{"formula": "alpha-cristobalite SiO2 (101) surface, single silanol coverage 4.9 /nm²", "case": "reaction O-SiMe2(NMe2)* + MeOH → O-SiMe2(OMe)* + HNMe2 (co-reactant's ligand exchange; following O-H* + SiMe2(NMe2)2 → O-SiMe2(NMe2)* + HNMe2; the grafted Si is bonded to one O of the surface), surface cell area 1.63 nm²", "xc": "HSE06-D3(BJ)//r²SCAN+rVV10", "remark": "r2SCAN+rVV10 missed its lab check on barriers; a higher saddle may lie on the way", "activation barrier from the adsorbed state [eV]": 1.39, "E_TS − E(separated reactants) [eV]": 0.59}
{"formula": "zinc-blende ZnS(110), with one H2S for each top Zn, a third of them split into SH and H", "case": "reaction S-H* + MoO2Cl2 → S-MoO2Cl* + HCl (first ligand exchange), 1.22 nm² cell", "xc": "r²SCAN+rVV10", "remark": "this method missed its lab check on barriers; the reference surface relaxed to a lower form", "activation barrier from the adsorbed state [eV]": 0.78, "E_TS − E(separated reactants) [eV]": -0.05, "E_b,rev referenced to the adsorbed products [eV]": 0.55, "overall activation energy, largest rise from any state to a later one, with desorption included [eV]": 0.78}
{"formula": "H-covered Si(001)-2×1 with rebonded SB steps", "case": "reaction PH3(g) + H* → PH2* + H2(g) (exchange with a surface group; the two bonds swap partners) at a surface Si atom that is rebonded to a step, 4.73 nm² cell", "xc": "rev-vdW-DF2//r²SCAN+rVV10", "remark": "not checked against measurements", "activation barrier from the adsorbed state [eV]": 2.06, "E_TS − E(separated reactants) [eV]": 1.81, "E_b,rev referenced to the adsorbed products [eV]": 2.17, "overall activation energy, largest rise from any state to a later one, with desorption included [eV]": 2.06}
{"formula": "bare W(110)", "case": "reaction CF3C2H4SH → C3H4F3S* + H* (by C-H scission), 1.13 nm² cell", "xc": "optB88-vdW//r²SCAN+rVV10", "remark": "r2SCAN+rVV10 missed its lab check on barriers", "E_a from the adsorbed state [eV]": 0.75, "energy of the transition state with respect to the separated reactants [eV]": -0.92}
{"formula": "bare amorphous HfO2", "case": "etch step *Hf + *OH + HF(g) → *Hf-F + H2O(g) (HF turning OH into H2O; once the site has reacted with 1 HF), 1.19 nm² cell", "xc": "r²SCAN+rVV10", "remark": "not checked against measurements; one patch of a glass that a learned potential made", "intrinsic activation energy (relative to the adsorbed reactant) [eV]": 0.16, "E_TS − E_separated reactants [eV]": -0.41, "reverse barrier height referenced to the adsorbed products [eV]": 0.22, "overall energy barrier, desorption included (largest energy rise from any state to any later state) [eV]": 0.52}
{"formula": "clean (111) surface of copper", "case": "reaction BuNH2 → C4H10N* + H* (by N-H scission; BuNH2 = butylamine), 0.88 nm² surface unit cell", "xc": "rev-vdW-DF2//r²SCAN+rVV10", "remark": "r2SCAN+rVV10 missed its lab check on barriers", "E_a from the adsorbed state [eV]": 1.62, "energy of the transition state with respect to the separated reactants [eV]": 0.63}
{"formula": "clean (0001) surface of ruthenium", "case": "reaction C6H13S* + H2O → HexSH + OH* at a full inhibitor layer of hexanethiol (bound by HexSH → C6H13S* + ½ H2; 5.7 per nm²), 1.57 nm² surface unit cell", "xc": "RPBE//r²SCAN+rVV10", "remark": "r2SCAN+rVV10 missed its lab check on layers' densities and losses; a higher saddle may lie on the way", "E_a from the adsorbed state [eV]": 1.36, "energy of the transition state with respect to the separated reactants [eV]": 1.91}
{"formula": "fully strained Si0.5Ge0.5(001)-(2×1) on the Si lattice, Cl-covered, in-plane strain −2.0%", "case": "reaction GeH4(g) + Cl* → H* + GeH3Cl(g) (exchange with a surface group; the two bonds swap partners) at a surface Si atom, surface cell area 2.36 nm²", "xc": "RPBE//r²SCAN+rVV10", "remark": "not checked against measurements; one random arrangement of the alloy", "activation barrier from the adsorbed state [eV]": 1.97, "E_TS − E(separated reactants) [eV]": 2.09, "E_b,rev referenced to the adsorbed products [eV]": 1.07, "overall activation energy, largest rise from any state to a later one, with desorption included [eV]": 2.09}
{"formula": "amorphous Ta2O5 with 4.7 OH per nm²", "case": "reaction O-H* + Ru(EtCp)2 → O-Ru(EtCp)* + EtCpH (Ru(EtCp)2 = bis(ethylcyclopentadienyl)ruthenium) at a full inhibitor layer of aniline (bound by aniline + OH* → C6H6N* + H2O; 3.9 per nm²), less one molecule per cell,, 1.27 nm² cell", "xc": "rev-vdW-DF2//r²SCAN+rVV10", "remark": "not checked against measurements; crowded by its periodic images; from a constrained structure, not a true saddle; one patch of a glass that a learned potential made; the slab has a lower form", "E_a from the adsorbed state [eV]": 1.11}
{"formula": "H-covered AlN(0001) surface", "case": "reaction AlCl3(g) + H* → AlCl2* + HCl(g) (exchange with a surface group; the molecule's Cl atom bonds to the surface group's H atom, and the rest of the molecule stays on the surface) at a surface Al atom, 0.75 ML H coverage, 1.00 nm² surface cell", "xc": "RPBE//r²SCAN+rVV10", "remark": "not checked against measurements; a higher saddle may lie on the way; a lower path may exist; the barrier may be largely the molecule's release from another site", "activation barrier from the adsorbed state [eV]": 2.39, "E_TS − E(separated reactants) [eV]": 0.75, "E_b,rev referenced to the adsorbed products [eV]": 0.59}
{"formula": "Ge(100)-(2×1) with H-Ge-Ge-H surface dimers", "case": "reaction Ge-H* + ZnEt2 → Ge-ZnEt* + C2H6 (ligand exchange on a hydrogen-ended surface), surface cell area 1.28 nm²", "xc": "ωB97M-V//r²SCAN+rVV10", "remark": "not checked against measurements", "activation barrier from the adsorbed state [eV]": 1.47, "E_TS − E(separated reactants) [eV]": 0.86, "E_b,rev referenced to the adsorbed products [eV]": 2.39, "overall activation energy, largest rise from any state to a later one, with desorption included [eV]": 1.47}
{"formula": "Cu native-oxide surrogate, Cu2O(100) with 5.6 bridging OH per square nanometer", "case": "reaction O-H* + MoCl5 → O-MoCl4* + HCl at a full inhibitor layer of aniline (bound by aniline + OH* → C6H6N* + H2O; 4.2 per nm²), 1.43 nm² surface unit cell", "xc": "rev-vdW-DF2//r²SCAN+rVV10", "remark": "not checked against measurements; the adsorbed precursor is ionized, so this holds only at about one per cell", "E_a from the adsorbed state [eV]": 2.36}
{"formula": "amorphous Si3N4 (4.3 NH2/nm², 4.3 NH/nm²) after the reaction Mo(cht)(CO)3 → Mo(cht)(CO)2* + CO", "case": "reaction Mo(cht)(CO)2* + H2 → MoH(cht)(CO)2* + H* (with that H on an atom that held the fragment), 1.16 nm² surface unit cell", "xc": "optB88-vdW//r²SCAN+rVV10", "remark": "not checked against measurements; a lower path may exist; its edge-sharing tetrahedra may be unusually reactive; one patch of a glass that a learned potential made; the adsorbed and transition states count from slightly different forms of the surface; the reference surface relaxed to a lower form; the slab has a lower form", "E_a from the adsorbed state [eV]": 1.08}
{"formula": "a-Si:H with C_H = 10 at.% (simulation cell: H12Si108)", "case": "reaction Si-Si + HF → Si-F + H-Si of one molecule with one Si-Si bond, at one 2.43 Å bond picked for a low product, with the attacked Si bonded to 4 Si, and the leaving Si to 4 Si at angles of 62°, 91° and 119° to the bond", "xc": "PBE0-D3(BJ) on r²SCAN+rVV10 geometries", "remark": "barely checked against measurements; a learned potential made the glass; other bonds change too; probably about 0.2 eV too low, to judge by coupled cluster on molecules; the highest of 2 saddles", "ΔE‡ relative to the molecule's lowest minimum beside the bond [eV]": 0.37}
{"formula": "hydroxylated m-ZrO2(-111), bridging OH coverage 4.5 nm⁻²", "case": "reaction aniline → NHPh* + H* (by N-H scission), 1.33 nm² surface unit cell", "xc": "optB88-vdW//r²SCAN+rVV10", "remark": "r2SCAN+rVV10 missed its lab check on barriers; includes a rearrangement of the surface", "E_a from the adsorbed state [eV]": 0.94}
{"formula": "clean GaN(10-10)", "case": "reaction AlCl3(g) → AlCl2* + Cl* (dissociative adsorption; AlCl2 goes to the Ga atom and Cl to the N atom) at two bonded surface atoms (bare Ga and bare N), 1.32 nm² cell", "xc": "RPBE//r²SCAN+rVV10", "remark": "r2SCAN+rVV10 missed its lab check on barriers", "activation barrier from the adsorbed state [eV]": 3.68, "E_TS − E(separated reactants) [eV]": 1.68, "reverse barrier [eV]": 0.00}